Simulation summary

Al3 Ru2 Ti1 (space group Pm); r²SCAN; ρ(300 K): 42.7 μΩ-cm
As1 B3 P1 Sb1 (space group P3m1), under biaxial strain of -0.75% in the (0001) plane; PBEsol; volume: 14.1 Å^3/atom
ordered Hg0.75Cd0.25Se0.25Te0.75 (space group Pmm2); r²SCAN; volume: 33.9 Å^3/atom
Ir1 Ta2 W1 (space group Fm-3m); r²SCAN; volume: 16.4 Å^3/atom
Al1 Cu1 Ir1 Pd1 (space group F-43m), uniaxial [110] strain of -0.5%; GAM; mean density of states in a window of roughly ±0.2 eV centred on EF: 0.380 states/eV per atom; Fermi velocity averaged over the Fermi surface: 5.323 10⁵ m/s; energy relative to the unstrained structure: 0.300 meV per atom; axial stress under uniaxial loading (tensile positive): -1.178 GPa
In1 O1 Sc2 Zr1 (space group P4/mmm); r2SCAN+rVV10; volume: 17.5 Å^3/atom
Sc4N2SbTe (space group P-6m2); PBEsol; single-crystal elastic constant C33: 225.4 GPa; single-crystal elastic constant C44: 74.05 GPa; ν (Hill average): 0.262; polycrystalline P-wave velocity: 6.031 km s⁻¹; transverse sound velocity vt of the polycrystalline aggregate: 3.425 km s⁻¹; elastic-constant Debye temperature TD: 445.3 K
ordered Ga0.4Al0.6P0.4Sb0.6 (space group R3m), at 1.5 GPa; HSE12s; theoretical minimum direct band gap: 1.054 eV
B2PAs (space group Pmc21); r²SCAN (remark: doubtful); average high-frequency dielectric constant: 8.975; mean long-wavelength refractive index: 2.996
ZnSbS3 (space group C2/m); optB86b-vdW (remark: doubtful: the gap is so narrow that the bands may be inverted); CBM effective mass: 0.56 mₑ
Ca3ZnO4 (space group Cmmm); r2SCAN+D3(BJ)-ATM (remark: without LO-TO splitting); highest optical phonon frequency at Γ: 533 1/cm
Br6 Ge1 Rb1 Sb1 (space group P312), uniaxial [0001] strain of +2%; r²SCAN; theoretical energy gap: 2.97 eV
Al2 B5 N6 P1 (space group R3m), under biaxial strain of +1.5% in the (0001) plane; HSE06; volume: 8.1 Å^3/atom
ordered Hg0.25Zn0.75Se0.75Te0.25 (space group Pmm2); PET-OMAD-S (machine-learned potential); ΔEf: -0.47 eV atom⁻¹
N5 Nb4 (space group I4/m), uniaxial [100] strain of +1.5%; r²SCAN; frequency of the lowest Γ-point optical mode (negative values denote imaginary frequencies): 115.9 1/cm
β-beryllium oxide, uniaxial [100] strain of +4.5%; Tersoff (force field); energy relative to the unstrained structure: 17.19 meV per atom; axial stress under uniaxial loading (tensile positive): 15.06 GPa
ordered Sc0.4Ga0.4Al0.2N (space group R3m); PBEsol; theoretical energy gap: 1.32 eV
Ca1 Sb1 Sn2 (space group P4/mmm); SOGGA; volume: 25.7 Å^3/atom
Cu1 Hf1 Mo1 Ti1 (space group P4mm); r2SCAN+SOC; mean density of states in a window of roughly ±0.2 eV centred on EF: 0.884 states/eV per atom; Fermi velocity averaged over the Fermi surface: 3.540 10⁵ m/s
Cu1 Ir1 La1 (space group P-6m2); HSE06; theoretical energy gap: 0.00 eV
InAl3Ga3P4Sb3 (space group Cm), -3% biaxial strain in the (001) plane; DSH; theoretical minimum direct band gap: 0.851 eV
antiperovskite Cu3ZnN; SevenNet-0 (machine-learned potential); ΔEf: 0.20 eV atom⁻¹
cesium hexachloroantimonate (CsSbCl6) (space group R-3), under biaxial strain of +1.2% in the (0001) plane; WC; energy relative to the unstrained structure: -0.442 meV per atom; mean in-plane stress (negative in compression): 0.094 GPa
Ge2 V1 W3 (space group P4/mmm); r2SCAN+SOC; ΔEf: 0.28 eV atom⁻¹
Cr1 Ti1 V2 (space group P4/mmm); RPA@r2SCAN; ΔEf: 0.04 eV atom⁻¹
β-copper(I) tetraiodomercurate(II), uniaxial [001] strain of +3%; PBEsol; frequency of the lowest Γ-point optical mode (negative values denote imaginary frequencies): 38.26 1/cm
N1 Sc2 Ti1 (space group Immm), constrained to the Sc2ZrN lattice; PBEsol; electron-phonon coupling strength λ: 0.434; electron mean free path at 300 K: 2.785 nm
Pd1 Rb2 S1 Se1 (space group Imm2); PBEsol; compression modulus: 32 GPa
V3Au2 (space group I4/mmm); HSE06; volume: 14.7 Å^3/atom
gamma-titanium aluminide (space group P4/mmm), uniaxial [001] strain of -3%; r²SCAN; frequency of the lowest Γ-point optical mode (negative values denote imaginary frequencies): 292.2 1/cm
Hf2 Nb1 Sn1 (space group P4/mmm); PBEsol; compression modulus: 128 GPa
Ta3NbCr8 (space group P-4m2); PBEsol; volume: 13.5 Å^3/atom